First-principles data

compound	symmetry	system	method	result
Hf3C2N	P-3m1	(10-10) surface, 8.4 Å film	r2SCAN	work function 4.47 eV
Ag<sub>3</sub>AsSe<sub>4</sub>(100) surface	Pmn2<sub>1</sub>	slab thickness = 4.0 Å	HSE06	theoretical band gap 1.25 eV